At the r²SCAN level, Ti on Hf's site next to interstitial H in monoclinic HfO2 (P21/c) (charge +1, C1 symmetry, atom: the defect's H, with 1 O, 1 Ti and 1 Hf as neighbours) shows a single-atom spring constant k_max along the stiffest direction with all other atoms clamped of 44.9 eV/Å², a self-force constant along the middle principal axis with the rest of the lattice frozen of 3.33 eV/Å², a lowest eigenvalue of the single-atom Hessian (all other atoms frozen) of 1.19 eV/Å² and a harmonic ZPE(H) − ZPE(D) of 88 meV.

At the r²SCAN level, the sodium-nitrogen pair (Na_i–N_O) in alpha-quartz silicon(IV) oxide (#154) (charge +1, C1 symmetry, atom: the defect's N, with 2 Si and 1 Na as neighbours) shows a single-atom spring constant k_max along the stiffest direction with all other atoms clamped of 43.7 eV/Å², a self-force constant along the middle principal axis with the rest of the lattice frozen of 12.8 eV/Å² and a lowest eigenvalue of the single-atom Hessian (all other atoms frozen) of 6.75 eV/Å².